Computed values

crystal	symmetry	system	functional	remark	result
3C-carborundum	-	Mg incorporated on the Si sublattice, overall spin moment 2 μB when the defect charge is 0, 1 μB when it is -1	r²SCAN	from an extrapolated curve; such barriers missed their lab check, and real ones can be far lower	hole capture barrier E_b (classical, CCD, initial charge state q = -1) 0.26 eV
tetragonal strontium titanium trioxide	I4/mcm, #140	Ir incorporated on the Ti sublattice, overall spin moment 2 μB when the defect charge is +1, 1 μB when it is 0	HISS	depends on the cell's size; may include a distortion of the host itself; from an extrapolated curve; such barriers missed their lab check, and real ones can be far lower	electron capture barrier E_b (classical, CCD, initial charge state q = +1) 0.31 eV; hole capture barrier E_b (classical, CCD, initial charge state q = 0) 0.27 eV
anatase (titanium(IV) oxide)	-	Mg incorporated on the Ti sublattice, overall spin moment 2 μB when the defect charge is +2, 1 μB when it is +1	DD-r2SCAN	the same atoms are lower as another defect; from an extrapolated curve; such barriers missed their lab check, and real ones can be far lower	electron capture barrier E_b (classical, CCD, initial charge state q = +2) 0.52 eV; Marcus electron-capture barrier, q = +2 0.61 eV
monoclinic gallium sesquioxide	-	N-vacancy pair (N_O–V_Ga), Ga site with 4 O neighbours at a mean 1.84 Å and O site with 3 Ga neighbours at a mean 1.87 Å, magnetic moment 2 μ_B at q = 0 and 1 μ_B at q = -1	r²SCAN	one charge is never the lowest (negative U); the host also self-traps holes; from an extrapolated curve; such barriers missed their lab check, and real ones can be far lower	hole capture barrier E_b (classical, CCD, initial charge state q = -1) 0.12 eV
cubic gallium monoarsenide	-	Be-vacancy pair (Be_Ga–V_As), total magnetization (μB): 0 for q = 0, 1 for q = -1, metastable minimum for q = 0	HISS	one charge is never the lowest (negative U); such barriers missed their lab check, and real ones can be far lower	electron capture barrier E_b (classical, CCD, initial charge state q = 0) 0.01 eV; Marcus electron-capture barrier, q = 0 0.00 eV; activation barrier for capture of a hole at charge -1, Marcus model 0.42 eV
β-trisilicon tetranitride	P6_3/m, #176	C-vacancy pair (C_N–V_N), at N sites with 3 Si neighbors (average 1.73 Å) and 3 Si neighbors (average 1.74 Å), spin moment 1 μB in the -1 charge state and 0 μB in the -2 charge state, with the -2 charge state in a metastable structure	DD-r2SCAN	the pair isn't bound at some charges; such barriers missed their lab check, and real ones can be far lower	electron capture barrier E_b (classical, CCD, initial charge state q = -1) 0.65 eV; Marcus electron-capture barrier, q = -1 0.30 eV; activation barrier for capture of a hole at charge -2, Marcus model 2.42 eV
zinc-blende ZnS	F-43m	Ag on Zn's site, net spin 1 μB at charge 0 and 0 μB at charge -1	HISS	from an extrapolated curve; such barriers missed their lab check, and real ones can be far lower	hole capture barrier E_b (classical, CCD, initial charge state q = -1) 0.21 eV
ordered Hf0.5Zr0.5O2	Pc, #7	vacancy-vacancy pair (V_O–V_O), on the O site with 2 Hf + 2 Zr neighbours at a mean 2.19 Å and the O site with 2 Hf + 2 Zr neighbours at a mean 2.19 Å, net spin 1 μB at charge -1 and 0 μB at charge -2, metastable configuration at charge -2	HSE06	one charge is never the lowest (negative U); such barriers missed their lab check, and real ones can be far lower	electron capture barrier E_b (classical, CCD, initial charge state q = -1) 0.01 eV; Marcus electron-capture barrier, q = -1 0.02 eV
zinc blende gallium monophosphide	F-43m, #216	Ga on the P site, overall spin moment 2 μB when the defect charge is 0, 1 μB when it is -1	DD-r2SCAN	the spin is unsure; the carrier changes its orbital on the way; from an extrapolated curve; such barriers missed their lab check, and real ones can be far lower	electron capture barrier E_b (classical, CCD, initial charge state q = 0) 1.05 eV; hole capture barrier E_b (classical, CCD, initial charge state q = -1) 0.51 eV
α-quartz silicon(IV) oxide	P3_221, #154	Ag incorporated on the Si sublattice, overall spin moment 0 μB when the defect charge is -1, 1 μB when it is -2	r²SCAN	a lower electronic state was found; such barriers missed their lab check, and real ones can be far lower	electron capture barrier E_b (classical, CCD, initial charge state q = -1) 1.13 eV; Marcus electron-capture barrier, q = -1 0.56 eV; activation barrier for capture of a hole at charge -2, Marcus model 1.53 eV
monoclinic hafnium(IV) oxide	-	Ti-Li pair (Ti_Hf–Li_i), overall spin moment 0 μB when the defect charge is +1, 1 μB when it is 0	HSE06	the host also self-traps holes; such barriers missed their lab check, and real ones can be far lower	hole capture barrier E_b (classical, CCD, initial charge state q = 0) 1.90 eV; activation barrier for capture of a hole at charge 0, Marcus model 1.23 eV
2H-aluminium nitride	-	Sc-vacancy pair (Sc_Al–V_Al), overall spin moment 2 μB when the defect charge is -1, 1 μB when it is -2	r²SCAN	from an extrapolated curve; such barriers missed their lab check, and real ones can be far lower	hole capture barrier E_b (classical, CCD, initial charge state q = -2) 1.02 eV
zinc blende Si0.5Ge0.5	F-43m, #216	H-O pair (H_i–O_i), ordered compound, not a random alloy, M_tot(q = +1) = 0 μB, M_tot(q = 0) = 1 μB, q = 0 in a local, not global, energy minimum	HSE06	one charge is never the lowest (negative U); one charge would lose its carrier to a band; depends on the cell's size; such barriers missed their lab check, and real ones can be far lower	electron capture barrier E_b (classical, CCD, initial charge state q = +1) 0.01 eV; Marcus electron-capture barrier, q = +1 0.01 eV
monoclinic zirconium(IV) oxide	P2_1/c, #14	Zr interstitial, overall spin moment 0 μB when the defect charge is +4, 1 μB when it is +3	DD-r2SCAN	an unsure charge correction; the host also self-traps holes; such barriers missed their lab check, and real ones can be far lower	hole capture barrier E_b (classical, CCD, initial charge state q = +3) 1.98 eV; activation barrier for capture of a hole at charge +3, Marcus model 1.67 eV
MgO	Fm-3m	Ga on Mg's site, net spin 0 μB at charge +1 and 1 μB at charge 0	r²SCAN	one charge is never the lowest (negative U); such barriers missed their lab check, and real ones can be far lower	hole capture barrier E_b (classical, CCD, initial charge state q = 0) 1.92 eV
α-Al2O3	R-3c	Bi on Al's site, net spin 1 μB at charge -1 and 0 μB at charge -2	DD-r2SCAN	such barriers missed their lab check, and real ones can be far lower	electron capture barrier E_b (classical, CCD, initial charge state q = -1) 0.01 eV; Marcus electron-capture barrier, q = -1 0.00 eV
diamond-cubic germanium	-	C-C pair (C_Ge–C_Ge), total magnetization (μB): 0 for q = -2, 1 for q = -3, metastable minimum for q = -2	DD-r2SCAN	a lower electronic state was found; the pair isn't bound at some charges; such barriers missed their lab check, and real ones can be far lower	electron capture barrier E_b (classical, CCD, initial charge state q = -2) 0.00 eV; Marcus electron-capture barrier, q = -2 0.00 eV
rutile SnO2	P42/mnm	C on O's site, net spin 0 μB at charge +4 and 1 μB at charge +3, in a metastable form at charge +4 and +3	r²SCAN	it has rearranged away from the named sites; one charge is never the lowest (negative U); the same atoms are lower as another defect; from an extrapolated curve; such barriers missed their lab check, and real ones can be far lower	electron capture barrier E_b (classical, CCD, initial charge state q = +4) 0.03 eV; Marcus electron-capture barrier, q = +4 0.03 eV; activation barrier for capture of a hole at charge +3, Marcus model 0.02 eV
cuprite red copper oxide	-	H at an interstitial site, total magnetization (μB): 0 for q = +1, 1 for q = 0, metastable minimum for q = 0	DD-r2SCAN	one vibration describes it poorly; from an extrapolated curve; such barriers missed their lab check, and real ones can be far lower	electron capture barrier E_b (classical, CCD, initial charge state q = +1) 0.07 eV; Marcus electron-capture barrier, q = +1 0.02 eV; activation barrier for capture of a hole at charge 0, Marcus model 0.10 eV
bixbyite diindium trioxide	Ia-3, #206	Rh incorporated on the In sublattice, 6-fold O-coordinated In site, mean distance 2.18 Å, total magnetic moment 1 μB for q = +1 and 0 μB for q = 0	HSE06	the host also self-traps holes; such barriers missed their lab check, and real ones can be far lower	hole capture barrier E_b (classical, CCD, initial charge state q = 0) 0.26 eV; activation barrier for capture of a hole at charge 0, Marcus model 0.19 eV
bromellite (beryllium monoxide)	-	O monovacancy, overall spin moment 0 μB when the defect charge is 0, 1 μB when it is -1	HISS	one charge is never the lowest (negative U); the carrier changes its orbital on the way; from an extrapolated curve; such barriers missed their lab check, and real ones can be far lower	electron capture barrier E_b (classical, CCD, initial charge state q = 0) 0.00 eV
ZrSiO4	I41/amd	vacancy of Si, net spin 0 μB at charge -2 and 1 μB at charge -3, in a metastable form at charge -3	HSE06	one charge is never the lowest (negative U); such barriers missed their lab check, and real ones can be far lower	electron capture barrier E_b (classical, CCD, initial charge state q = -2) 0.02 eV; Marcus electron-capture barrier, q = -2 0.02 eV
diamond cubic elemental silicon	-	As-Te pair (As_Si–Te_Si), overall spin moment 1 μB when the defect charge is +2, 0 μB when it is +1	DD-r2SCAN	it has rearranged away from the named sites; the pair isn't bound at some charges; one vibration describes it poorly; such barriers missed their lab check, and real ones can be far lower	hole capture barrier E_b (classical, CCD, initial charge state q = +1) 0.07 eV; activation barrier for capture of a hole at charge +1, Marcus model 0.05 eV
cubic yttrium sesquioxide	Ia-3, #206	Ni incorporated on the Y sublattice, 6-fold O-coordinated Y site, mean distance 2.28 Å, total magnetic moment 1 μB for q = 0 and 2 μB for q = -1	HSE06	such barriers missed their lab check, and real ones can be far lower	electron capture barrier E_b (classical, CCD, initial charge state q = 0) 1.34 eV
2H-tungsten(IV) selenide	-	N incorporated on the Se sublattice, overall spin moment 1 μB when the defect charge is 0, 0 μB when it is -1	HSE06	from an extrapolated curve; such barriers missed their lab check, and real ones can be far lower	hole capture barrier E_b (classical, CCD, initial charge state q = -1) 1.18 eV
C-type scandium sesquioxide	-	Sc monovacancy, 6-fold O-coordinated Sc site, mean distance 2.12 Å, total magnetic moment 1 μB for q = 0 and 0 μB for q = -1	HISS	one charge is never the lowest (negative U); from an extrapolated curve; such barriers missed their lab check, and real ones can be far lower	hole capture barrier E_b (classical, CCD, initial charge state q = -1) 0.12 eV
hexagonal La2O3	P-3m1	C on O's site, net spin 0 μB at charge +6 and 1 μB at charge +5, in a metastable form at charge +5	r²SCAN	it has rearranged away from the named sites; one charge is never the lowest (negative U); an unsure charge correction; one vibration describes it poorly; the host also self-traps holes; such barriers missed their lab check, and real ones can be far lower	hole capture barrier E_b (classical, CCD, initial charge state q = +5) 0.86 eV; activation barrier for capture of a hole at charge +5, Marcus model 0.39 eV
cubic cadmium(II) telluride	-	Cr incorporated on the Cd sublattice, overall spin moment 3 μB when the defect charge is +1, 4 μB when it is 0	HSE06	from an extrapolated curve; such barriers missed their lab check, and real ones can be far lower	electron capture barrier E_b (classical, CCD, initial charge state q = +1) 1.63 eV; Marcus electron-capture barrier, q = +1 1.91 eV; hole capture barrier E_b (classical, CCD, initial charge state q = 0) 0.03 eV; activation barrier for capture of a hole at charge 0, Marcus model 0.03 eV
indium gallium zinc oxide	P2/m, #10	Al-O pair (Al_Ga–O_i), no cation disorder, net spin moment per supercell 1 μB in charge state +1 and 0 μB in charge state 0	DD-r2SCAN	such barriers missed their lab check, and real ones can be far lower	electron capture barrier E_b (classical, CCD, initial charge state q = +1) 0.22 eV
B4 zinc monoxide	-	Ag-vacancy pair (Ag_Zn–V_Zn), overall spin moment 2 μB when the defect charge is +1, 1 μB when it is 0	HISS	the spin is unsure; a lower electronic state was found; such barriers missed their lab check, and real ones can be far lower	hole capture barrier E_b (classical, CCD, initial charge state q = 0) 0.01 eV; activation barrier for capture of a hole at charge 0, Marcus model 0.02 eV
zinc blende indium monophosphide	F-43m, #216	W incorporated on the In sublattice, overall spin moment 2 μB when the defect charge is +1, 1 μB when it is 0	HISS	such barriers missed their lab check, and real ones can be far lower	electron capture barrier E_b (classical, CCD, initial charge state q = +1) 0.14 eV; Marcus electron-capture barrier, q = +1 0.14 eV
wurtzite gallium mononitride	-	As-N pair (As_N–N_i), overall spin moment 1 μB when the defect charge is +2, 0 μB when it is +1	HSE06	it has rearranged away from the named sites; one charge is never the lowest (negative U); the pair isn't bound at some charges; such barriers missed their lab check, and real ones can be far lower	electron capture barrier E_b (classical, CCD, initial charge state q = +2) 0.65 eV; Marcus electron-capture barrier, q = +2 0.82 eV; hole capture barrier E_b (classical, CCD, initial charge state q = +1) 0.16 eV; activation barrier for capture of a hole at charge +1, Marcus model 0.10 eV